Computed values

## W3MoO12 (space group Pmm2), -1.6% biaxial strain in the (001) plane
PET-MAD-S 1.6 (machine-learned potential) results
strain energy per atom: 8.268 meV atom⁻¹
mean in-plane stress (negative in compression): -5.902 GPa

## SiO<sub>2</sub> (space group P1), -1% biaxial strain parallel to (001)
PBEsol results
strain energy per atom: 0.990 meV atom⁻¹
mean in-plane stress (negative in compression): -0.773 GPa

## TaPbSe<sub>2</sub> (tantalum lead selenide) (space group P-6m2), uniaxial strain ∥ [11-20]: -2%
PET-MAD-S 1.6 (machine-learned potential) results
strain energy per atom: 3.141 meV atom⁻¹
uniaxial stress (+ tensile, − compressive): -2.069 GPa

## ordered CdSe<sub>0.25</sub>Te<sub>0.75</sub> (space group P3m1), +2% equibiaxial strain in (0001), other strain components zero
PET-OMAD-S (machine-learned potential) results
strain energy per atom: 7.501 meV atom⁻¹
mean in-plane stress (negative in compression): 1.753 GPa

## ordered Mg<sub>0.5</sub>Zn<sub>0.5</sub>O (space group P3m1), uniaxial strain ∥ [11-20]: -2.4%
PBE results
strain energy per atom: 2.893 meV atom⁻¹
uniaxial stress (+ tensile, − compressive): -3.077 GPa

## Cs<sub>2</sub>PbSnI<sub>6</sub> (cesium lead tin iodide) (space group P4/m), -1% biaxial strain parallel to (001)
PET-OMAD-S (machine-learned potential) results
strain energy per atom: 0.945 meV atom⁻¹
mean in-plane stress (negative in compression): -0.335 GPa

## Rb2MgZnF6 (space group P4/mmm), +0.75% biaxial strain in the (001) plane
PET-OMAD-S (machine-learned potential) results
strain energy per atom: 0.627 meV atom⁻¹
mean in-plane stress (negative in compression): 0.968 GPa

## S (space group P3<sub>1</sub>21), +2.25% biaxial strain parallel to (0001)
revPBE+D3 results
strain energy per atom: 1.668 meV atom⁻¹
mean in-plane stress (negative in compression): 0.432 GPa